amorphous In-Ga-Zn oxide (In:Ga:Zn = 10:1:1), metal atom (of those within 4 Å) whose 1s level changes most at an O vacancy (charge +2) by LAK on r2SCAN geometries (remark: such values missed their lab check; a learned potential made the glass; some sites aren't minima in HSE06; some sites include a lasting rearrangement of the glass) -> magnitude of the ⁶⁷Zn quadrupole coupling constant C_Q, averaged over 5 sites where the metal is Zn 31.3 MHz, ⁶⁷Zn C_Q magnitude (min of 5 Zn sites) 22.4 MHz, largest absolute ⁶⁷Zn NQCC (C_Q) of 5 sites with Zn in that position 50.5 MHz, standard deviation (1σ) of the magnitude of the ⁶⁷Zn quadrupolar coupling constant C_Q over 5 Zn sites 11.6 MHz